{"compound": "ZnSnO3", "space_group": "#155", "system": "under biaxial strain of -3.6% in the (0001) plane", "method": "rigid-ion Morse (force field)", "energy relative to the unstrained structure [meV per atom]": 30.75, "mean in-plane normal stress in the tension-positive convention [GPa]": -12.93}
{"compound": "BaH2Cu3V2O10", "space_group": "C2/m", "system": "+2% biaxial strain in the (010) plane", "method": "PET-MAD-S 1.6 (machine-learned potential)", "energy relative to the unstrained structure [meV per atom]": 4.002, "mean in-plane normal stress in the tension-positive convention [GPa]": 2.647}
{"compound": "O3-NaTiS2", "space_group": "#166", "method": "PW91", "density of states within about 0.2 eV of the Fermi energy [states/eV per atom]": 0.554, "mean Fermi velocity ⟨vF⟩ [10⁵ m/s]": 2.605, "spin polarization ratio near the Fermi energy [%]": 29.53, "maximum spin magnetic moment on a single atom [μB]": 0.505}
{"compound": "Sc5InN6", "space_group": "#12", "method": "r²SCAN+rVV10", "remark": "doubtful: it includes the strain energy of another functional's geometry", "formation energy from the elements [eV per atom]": -1.90}
{"compound": "ordered Ga0.5Al0.5P", "space_group": "#160", "system": "under biaxial strain of +1.2% in the (0001) plane", "method": "DFT-PBEsol", "energy relative to the unstrained structure [meV per atom]": 3.262, "mean in-plane normal stress in the tension-positive convention [GPa]": 2.210}
{"compound": "V6PN2", "space_group": "#149", "method": "MS2", "remark": "doubtful: the average over energy may be far from the value at the Fermi level itself, and can even change the other way", "density of states within about 0.4 eV of the Fermi energy [states/eV per atom]": 0.642}
{"compound": "ordered In0.75Ga0.25P", "space_group": "#156", "method": "DFT-PBEsol", "formation energy from the elements [eV per atom]": -0.22}
{"compound": "SnSi5C2Ge4", "space_group": "#6", "system": "under biaxial strain of -1% in the (001) plane", "method": "DFT-PBEsol", "mean in-plane normal stress in the tension-positive convention [GPa]": -1.907}
{"compound": "SnSi2Ge3", "space_group": "#119", "method": "WC", "remark": "doubtful: the gap is so narrow that the bands may be inverted", "hole effective mass mh* harmonically averaged over directions [m_e]": 0.062}
{"compound": "SnSSe", "system": "sheet, +3% biaxial strain in its plane", "method": "DFT-PBEsol", "remark": "doubtful", "E_vac − E_CBM [eV]": 5.54}
{"compound": "YBi2", "space_group": "#64", "method": "PW91", "density of states within about 0.4 eV of the Fermi energy [states/eV per atom]": 0.415}
{"compound": "TiSi2O6", "space_group": "C222", "system": "C222 order with 33% unlike pairs", "method": "hybrid DFT (HSE06)", "theoretical energy band gap [eV]": 5.21}